DFT results

* cubic ZnCr2Se4 (Fd-3m): r2SCAN E_f -0.87 eV/atom
* tetragonal LiCaP (P4/nmm), gap: own, wavelength: 589, thickness: 500: r2SCAN with independent particles and LAK's gap electronic contribution to the relative permittivity at the independent-particle level 7.32
* rhombohedral Nb2RuP3 (R32): r2SCAN mean atomic volume 15.2 A^3/atom
* orthorhombic PbBiO4 (Cmmm): r2SCAN density ρ 9.03 g/cm^3, cohesion energy 3.74 eV/atom, N(E_F) 0.22 per eV per atom